Simulation summary

formula; system; functional; remark; binding energy E_b of the indium 3d5/2 level with respect to the vacuum level of the surface without adsorbates (calibrated to one measured line) [eV]
am-InGaZnO4 with a surface OH concentration of 6.9 per nm²; "surface In atom (bonded to 5 O, and to Cl of the adsorbate; 1.2 Å below the adsorbate-free surface's top heavy atom) beside intact adsorbed TaCl5, coverage 0.86 per nm²"; PBEsol ΔSCF on r2SCAN+rVV10 geometries; "its lab check passed, but had no case like this; one small patch, and a learned potential made the glass; the surface is metastable, as it has a lower form; its calibration, in a metal, may not carry over; at best metastable, as a reacted form is lower; a bond of the surface opens"; 449.27